[HSE06] AgCuCdSiS4 (I-4): calculated band gap = 2.15 eV
[LDA] zinc-blende CdSe, uniaxially strained by +3% along [110] (remark: without LO-TO splitting): highest phonon wavenumber at q = 0 (without LO–TO splitting) = 177 cm^-1; vs observed: unstrained CdSe (zincblende, F-43m): zone-centre TO phonon = 169 cm⁻¹ (300 K)
[PET-OMAD-S (machine-learned potential)] LaRu2Al2 (I4/mmm) (remark: doubtful: the cell is unstable against strain in DFT): elastic stiffness coefficient c11 = 120.7 GPa, elastic stiffness coefficient c12 = 123.5 GPa, elastic stiffness coefficient c13 = 78.32 GPa, elastic stiffness coefficient c33 = 145.0 GPa, elastic stiffness coefficient c44 = 9.37 GPa
[HSE06] Au2ZnCl4 (I-42m): calculated band gap = 2.37 eV
[PBEsol] LuPd (Cmcm): minimum optical phonon frequency ω_min at the Γ point (imaginary modes negative) = 86.33 cm^-1
[PET-MAD-S 1.6 (machine-learned potential)] ZnS (P3m1), +2% biaxial strain in the (10-10) plane: strain energy per atom = 6.642 meV per atom, mean in-plane stress σ∥ (positive = tensile) = 2.632 GPa
[PET-OMAD-S (machine-learned potential)] GaAl3N4 (Amm2), -1% biaxial strain in the (001) plane: strain energy per atom = 1.847 meV per atom, mean in-plane stress σ∥ (positive = tensile) = -2.796 GPa
[HSE06] TiTa3 (C2/m): calculated band gap = 0.00 eV